LDA gives ordered Ta0.5Nb0.5Cr2 (I-4m2, tetragonal) (remark: doubtful: it includes the strain energy of another functional's geometry) a ΔE_mix vs. Fd-3m TaCr2 and Fd-3m NbCr2 of -0.242 meV atom⁻¹.

BEEF-vdW predicts that ordered Ta0.75Nb0.25Cr2 (P-4m2, tetragonal) (remark: doubtful: it includes the strain energy of another functional's geometry) has a ΔE_mix vs. Fd-3m TaCr2 and Fd-3m NbCr2 of -0.275 meV atom⁻¹.